Simulation summary

- AlCl* + H* → Al* + HCl* on the Mo(110) surface: RPBE//rev-vdW-DF2 (remark: a lower path, on which other bonds change too, may exist; a much lower path may exist) activation barrier from the separately adsorbed reactants 3.52 eV
- α-quartz SiO2 (space group P3221), B on Si's site next to interstitial H, charge -1, spin 1/2, about C1 symmetry, nucleus: H with 6 O at 2.21 to 2.49 Å and 2 Si at 2.37 to 2.47 Å, part of the defect and with the most spin: DFT-HSE06 (remark: this charge is never the stable one) isotropic ¹H hyperfine coupling a 1426 MHz, axial ¹H hyperfine coupling b (A∥ = a + 2b) 3.27 MHz, net spin on the atom (in its Voronoi cell) 0.816 electrons, net s spin on the atom (in its PAW sphere) 0.380 electrons, net p spin on the atom (in its PAW sphere) 0.001 electrons
- CHOH adspecies on the Al termination of Al3Ti(110): rev-vdW-DF2 work function change on adsorption (one adsorbate per 1.4 nm²) -0.25 eV, highest harmonic wavenumber of the adsorbate 3593 cm-1
- gas-phase reaction CH3NCO → CH3 + NCO: a collision-limit estimate on ωB97M-V//PBE0-D3(BJ) with Lindemann falloff (remark: not checked against measurements) log10 of an upper bound on the rate constant in s⁻¹ (300 °C, in 100 Pa of N2) -17.7